DFT results

When Ge–O bond cleavage in Ge(OH)3-OGe(OH)3 (GeO2 cluster model) by acetic acid in aqueous solution (3 further explicit waters, etchant at 1 mol/L, associative path) is calculated with PBE0-D3(BJ)/SMD//B3LYP-D4 (remark: this method missed its lab check), the G(reactant complex) − G(separated reactants) at 25 °C is 5.1 kJ/mol, the relative Gibbs energy of TS1 (Ge-O formation, 25 °C, separated reactants taken as zero) is 39.0 kJ/mol, the Gibbs free energy of the first intermediate (adduct) relative to the separated reactants at 25 °C is 26.5 kJ/mol, the Gibbs free energy of the second transition state (H transfer) relative to the separated reactants at 25 °C is 30.3 kJ/mol, the G_rel of intermediate 2 (adduct, 25 °C, reference: reactants at infinite separation) is 32.1 kJ/mol and the ΔG(separated reactants → Ge-O cleavage TS3) at 25 °C is 42.9 kJ/mol.